DFT results

| Formula | Symmetry | Case | Method | Result |
|---|---|---|---|---|
| Pt2B | P6_3/mmc | (0001) plane strained biaxially by +2.25%, remaining dimensions unchanged | PET-OMat-S (machine-learned potential) | strain energy 16.02 meV/atom; average in-plane stress (σxx + σyy)/2 (tensile > 0) 8.325 GPa |
| TaVGe | P4/nmm | - | hybrid DFT (HSE06) | density of electronic states g(E) within roughly 0.2 eV on either side of the Fermi level 0.439 states/eV per atom |